{"compound": "AgPbZrNbO6", "space_group": "R3", "method": "r2SCAN", "bulk modulus [GPa]": 130}